| Crystal | Space group | Case | Theory | Computed smallest direct gap [eV] | measured |
|---|---|---|---|---|---|
| B8 baria | - | +0.5% biaxial strain in the (0001) plane | PBE0+SOC | 4.555 | unstrained BaO (NaCl type, Fm-3m): smallest direct gap = 3.98 eV (single crystal, 2 K, direct gap at X point) |
| monoclinic ordered Mg0.5Hg0.5Se | Pm | +1% biaxial strain in the (001) plane, other dimensions held | HSE06@PBE | 1.298 | - |